According to DFT (r2SCAN), TiSiO4 [P21/c] (on the lattice of SnSiO4) has a nearest-neighbor distance averaged over all atoms of 1.844 Å and a mean Ti-site bond distance (CN = 6) of 2.002 Å. At the DFT (PBEsol) level, HfSi3C2Ge2 [Cm] shows a density of states within about 0.2 eV of the Fermi energy of 0.127 states/eV per atom. According to WC, ScInAlN3 [P3m1] ((0001) plane strained biaxially by -1%) has an average volume per atom of 11 Å^3/atom. At the DFT (r2SCAN) level, NbSb2 [C2/m] (remark: doubtful) shows a density of states within about 0.2 eV of the Fermi energy of 0.128 states/eV per atom. According to GW (G0W0@PBEsol), GeSi2 [Imma] (at a pressure of 4.5 GPa) has a theoretical smallest direct gap of 1.352 eV. According to DFT (r2SCAN), ScAlB2N4 [P1] (P1 ordered phase, 67% dissimilar pairs) (remark: doubtful: it includes the strain energy of another functional's geometry) has a formation energy per atom of -1.4 eV/atom. At the DFT (PBE) level, TaMo2Co8Ni [Pmm2] shows a net magnetization of 0.2 μB/atom. According to MACE-MPA-0 (machine-learned potential), Mo3Fe3Al2C2 [P-4m2] (at a pressure of 2 GPa) has an average volume per atom of 12 Å^3/atom.